Simulation summary

We ran scalar-relativistic PBE0 on a free pair of neutral zinc and rhenium atoms (head-on impact, CM-frame energies, lowest electronic state obtained) (remark: not checked against measurements) and found that its distance of closest approach (at 300 eV) is 0.875 Å, its distance of closest approach (at 1000 eV) is 0.657 Å and its distance of closest approach (at 3000 eV) is 0.4825 Å.